Computed values

We ran rev-vdW-DF2 on N$_2$H$_4$ adsorbed on Ir(211) already carrying 9.1 NH adsorbates per square nanometre (in-plane cell area 1.09 nm²) and found that its shortest N-Ir distance (adsorbate N, surface Ir) is 2.15 Å, its N-H bond length of the adsorbed species is 1.03 Å and its internal N-N bond length of the adsorbate is 1.45 Å.